Task: estimate the r²SCAN+rVV10 result for a stepped Pt(100) surface with a single Cu adatom at a close-packed step (remark: the program warned about an electronic state).
Answer: closest Pt contact distance at the base of the step 2.50 angstrom, Bader charge at the foot of the step 0.39 e and Hirshfeld local magnetic moment magnitude at the bottom of the step 0.00 μB